Computed values

LDA on r2SCAN+rVV10 geometries predicts that a free-standing (-111) slab of monoclinic (P21/c) HfO2 with 6 cation layers (bare slab, 1 Be_Hf + 1 V_O per 44 Å² cell, Be in the 2nd cation layer) (remark: the same calculation in r2SCAN+rVV10 missed its lab check) has a segregation energy from the film's middle (negative if favorable) of -0.301 eV per Be.